{"formula": "Ba4SeS2Te", "sg": "Pmmm", "case": "+1.5% uniaxial strain along [001], other dimensions held", "xc": "DFT-r2SCAN", "static ε_r": 17}
{"formula": "Ti2TaNbN4", "sg": "I4/mmm", "xc": "MACE-MPA-0 (machine-learned potential)", "remark": "without LO-TO splitting", "highest optical phonon frequency at Γ [cm⁻¹]": 579}
{"formula": "Ag2SnSeTe2", "sg": "Cmc21, No. 36", "xc": "r²SCAN+D3(BJ)", "E_form [eV/atom]": -0.2}
{"formula": "BaGa2Sn3", "sg": "P6/mmm, No. 191", "xc": "optB88-vdW", "E_form [eV/atom]": -0.3}
{"formula": "MgHfIrAl", "sg": "F-43m", "xc": "DFT-PBEsol", "hole effective mass (harmonic mean over directions) [m₀]": 0.624, "G_H [GPa]": 68.55, "Young's modulus E in the Hill approximation [GPa]": 179.6, "C11 [GPa]": 200.2, "C12 [GPa]": 135.8}
{"formula": "AlIn2P3", "sg": "P6322, No. 182", "xc": "PET-OMat-S (machine-learned potential)", "atomic volume [Å^3/atom]": 20}
{"formula": "Ca2CdNi2", "sg": "Immm", "xc": "DFT-HSE06", "E_form [eV/atom]": -0.2}
{"formula": "MgMnC2O6", "sg": "R-3, No. 148", "case": "-1% biaxial strain in the (10-10) plane", "xc": "PET-OMat-S (machine-learned potential)", "remark": "without LO-TO splitting", "highest optical phonon frequency at Γ [cm⁻¹]": 1412}